Computed values

[r2SCAN] LiBaSb (P6₃/mmc), (10-13) surface plane (remark: perhaps lowered by a distortion): surface energy γ = 0.61 J/m2
[PBEsol] Nb5Ga3 (I4/mcm), (210) surface: surface energy γ = 2.51 J/m2
[r2SCAN] DyZn₅ (P6/mmm), (20-21) surface plane: surface energy γ = 1.30 J/m2
[r2SCAN] Fe5Ga2Si (I4/mmm), (001) surface: surface energy γ = 1.89 J/m2
[r2SCAN+rVV10] Cs₂TiSe₄ (C2/m), (1 1 -2) surface plane: surface energy γ = 0.25 J/m2
[r2SCAN+rVV10] monoclinic Cu₂GeS₃, (0 0 1) surface plane (remark: may be polar): surface energy γ = 0.56 J/m2
[r2SCAN] RbPaO₃ (Pm-3m), (3 1 0) surface plane: surface energy γ = 1.03 J/m2
[r2SCAN] BaBiBS₄ (P-1), (1 0 0) surface plane: surface energy γ = 0.13 J/m2
[r2SCAN+rVV10] Bi₂SbSe₄ (C2/m), (1 1 0) surface plane: surface energy γ = 0.25 J/m2
[r2SCAN] SrLa₂Te₄ (I-42d), (1 0 0) surface plane: surface energy γ = 0.50 J/m2
[r2SCAN] AgAsO₂ (Pbca), (1 0 8) surface plane: surface energy γ = 0.14 J/m2
[PBEsol] ZrAuGa (P-6m2), (0001) surface plane: surface energy γ = 1.73 J/m2